DFT results

Within PBEsol ΔSCF on r2SCAN+rVV10 geometries, a surface Ru atom (bonded to 9 Ru, and to C of the adsorbate; level with the adsorbate-free surface's top heavy atom; one of 3 alike) beside the adsorbed product of the step OMe* → O* + CH3* (earlier: OMe is adsorbed alone) on bare Ru(0001) (coverage 0.99 per nm²) (remark: the product may have lower forms) is found to have a core-level Ru 3d5/2 binding energy (from the Fermi level, calibrated to one measured line) of 279.83 eV and a core-level Ru 3d5/2 binding-energy shift (relative to the substrate's own line) of -0.16 eV.